DFT results

Formula; System; Functional; Remark; log10 hopping rate [s⁻¹], easiest (lowest-E_a) H hop among metals, charge 0, 100 °C; log10 hopping rate [s⁻¹], easiest (lowest-E_a) H hop among metals, charge 0, 250 °C; log10 hopping rate [s⁻¹], easiest (lowest-E_a) H hop among metals, charge 0, 400 °C
an O vacancy holding two H in amorphous InGaZnO4 (cooled at 3 K/ps); mean over sites; DD-PBE0 + transition-state theory with r2SCAN prefactors; "a learned potential made the glass; not checked against measurements; in r2SCAN it would probably ionise first at some sites"; 3.1; 6.0; 7.6